First-principles data

At the r²SCAN-D4/SMD//B3LYP-D4 level, the aqueous cleavage of the Si-O bond of SiF3-OSi(OH)F2 (a cluster model of SiO2) by OH⁻ (3 further explicit waters, etchant at 1 mol/L, associative path) (remark: this method missed its lab check; no saddle was found, so a constrained structure stands in for it) shows a Gibbs energy of the first transition state relative to the separated reactants (Si-O forms, 25 °C) of -41.6 kJ/mol.